Simulation summary

HSE06 on r²SCAN+rVV10 geometries gives an unsupported (110) nanosheet comprising 4 cationic layers of t-HfO<sub>2</sub> (P42/nmc) (both surfaces with 2 × (2 F in place of one O) per 26 Å² cell each, indexed to a 3.6 Å × 3.6 Å × 5.2 Å cell) (remark: not checked against measurements) an E(parent bulk) − E(monoclinic P21/c bulk) of 154.7 meV per cation. one-shot HSE06 on r²SCAN+rVV10 orbitals and geometries gives a vacuum-separated ZrO<sub>2</sub> (100) slab containing 8 cation planes and constructed from the non-centrosymmetric orthorhombic structure (space group Pca2_1) (c as the polar axis, lateral cell dimensions optimized, areas of the unrelaxed slab, no adsorbates) (remark: not checked against measurements) an E(parent bulk) − E(monoclinic P21/c bulk) of 62.4 meV per cation. r²SCAN on r²SCAN+rVV10 geometries predicts that a vacuum-separated Hf<sub>0.5</sub>Zr<sub>0.5</sub>O<sub>2</sub> (010) slab containing 6 cation planes and constructed from the non-centrosymmetric orthorhombic structure (space group Pca2_1) (polar c axis, alternating Hf/Zr planes, 2 × (O → 2 F) per 27 Å² surface cell on each side) (remark: not checked against measurements) has an E(parent bulk) − E(monoclinic P21/c bulk) of 54.6 meV per cation.